Calculated properties

| crystal | space group | system | functional | remark | result |
|---|---|---|---|---|---|
| ceria (cerium dioxide) | Fm-3m, no. 225 | Li replacing Ce | r2SCAN with HSE06 band edges | r2SCAN misplaces the host's 4f levels; the host's gap may be too narrow; the carriers probably lie mostly on the host's atoms | (+/0) charge transition level above the VBM 0.86 eV; (+/0) charge transition level below the CBM 2.77 eV; (0/3-) charge transition level above the VBM 1.52 eV; (0/3-) charge transition level below the CBM 2.11 eV |
| monoclinic hafnia | P21/c, no. 14 | interstitial Si atom | HSE | a lower state may be missing; the host's gap may be too narrow; this method missed its lab check | (0/2-) charge transition level above the VBM 5.11 eV; (0/2-) charge transition level below the CBM 0.61 eV |
| wurtzite GaN | P63mc | Ca on Ga's site next to Sn on Ga's site, in its lowest form at each charge | DD-r2SCAN | not checked against measurements | (+/0) charge transition level above the VBM 0.54 eV; d(ET − EV)/dp, +1/0 level -2 meV/GPa; pressure dependence of the (+1/0) level depth below EC, d(EC − ET)/dP 40 meV/GPa |
| 4H-silicon carbide | - | complex of vanadium replacing Si and As replacing Si, on the hexagonal site of Si and the quasi-cubic site of Si, net spin 1 μB at charge +1 and 2 μB at charge 0 | DD-r2SCAN | - | (+/0) charge transition level above the VBM 1.61 eV; (+/0) charge transition level below the CBM 1.90 eV |
| wurtzite AlN | P63mc | Hf on Al's site next to a vacancy of N, net spin 2 μB at charge 0 and 1 μB at charge -1 | DD-r2SCAN | - | (0/-) charge transition level above the VBM 4.88 eV; (0/-) charge transition level below the CBM 1.77 eV |
| θ-Al2O3 | C2/m | F on O's site, on the O site with 3 Al neighbours at a mean 1.79 Å, net spin 1 μB at charge 0 and 0 μB at charge -1, in a metastable form at charge -1 | r²SCAN | one charge is never the lowest (negative U); this method missed its lab check | (0/-) charge transition level above the VBM 5.16 eV; (0/-) charge transition level below the CBM 0.40 eV |
| monoclinic gallium(III) oxide | - | complex of Zn replacing Ga and Be replacing Ga, in its lowest form at each charge | r²SCAN | not checked against measurements | (0/-) charge transition level above the VBM 0.32 eV; d(ET − EV)/dp, 0/-1 level -26 meV/GPa; pressure dependence of the (0/-1) level depth below EC, d(EC − ET)/dP 71 meV/GPa |
| HZO | P21, no. 4 | Ca replacing Hf, an ordered alloy | DD-RSH-CAM | - | (0/2-) charge transition level above the VBM 1.83 eV; (0/2-) charge transition level below the CBM 4.90 eV |
| cubic aluminium phosphide | - | interstitial Li atom | HSE06 + a hydrogenic model with r2SCAN's band mass | a lower state may be missing; this method missed its lab check | (+/0) charge transition level above the VBM 2.23 eV; (+/0) charge transition level below the CBM 0.05 eV |
| cubic BAs | F-43m | Rh on B's site | HSE | less sure for a partly filled d or f shell; a charge may not be stable | (2+/+) charge transition level above the VBM 0.01 eV; (2+/+) charge transition level below the CBM 1.82 eV |
| cubic indium aluminum phosphide InAl3P4 | P-43m, no. 215 | Sr replacing In, an ordered alloy | DD-RSH-CAM | this method missed its lab check | (2+/0) charge transition level above the VBM 0.38 eV; (2+/0) charge transition level below the CBM 2.16 eV; (0/-) charge transition level above the VBM 0.76 eV; (0/-) charge transition level below the CBM 1.78 eV |
| wurtzite beryllia | P63mc, no. 186 | F replacing O, net spin 1 μB at charge 0 and 0 μB at charge -1 | HISS | one charge is never the lowest (negative U); this method missed its lab check | (0/-) charge transition level above the VBM 8.19 eV; (0/-) charge transition level below the CBM 2.65 eV |
| rutile TiO2 | P42/mnm | W on Ti's site, net spin 0 μB at charge +2 and 1 μB at charge +1 | DD-r2SCAN | depends on the cell's size | (2+/+) charge transition level above the VBM 3.06 eV; (2+/+) charge transition level below the CBM 0.42 eV |
| alpha-quartz GeO2 | P3121 | Al on Ge's site next to a vacancy of O, in its lowest form at each charge | DD-r2SCAN | not checked against measurements | (+/0) charge transition level above the VBM 4.56 eV; d(ET − EV)/dp, +1/0 level 87 meV/GPa; pressure dependence of the (+1/0) level depth below EC, d(EC − ET)/dP -40 meV/GPa |
| rhombohedral Bi3SbTe6 | R-3m, no. 166 | interstitial Ru atom, an ordered alloy | G0W0@r2SCAN + r2SCAN+rVV10 relaxation energies | a lower state may be missing; spin-orbit coupling matters here, and is left out; less sure for a partly filled d or f shell; a charge may not be stable; not converged with the cell's size; not checked against measurements | (2+/+) charge transition level above the VBM 0.42 eV |
| gallium antimonide-I | - | Sr replacing Ga | G0W0@r2SCAN + r2SCAN+rVV10 relaxation energies | an unsure finite-size correction; not converged with the cell's size; spin-orbit coupling matters here, and is left out; a charge may not be stable; not checked against measurements | (+/0) charge transition level above the VBM 0.19 eV |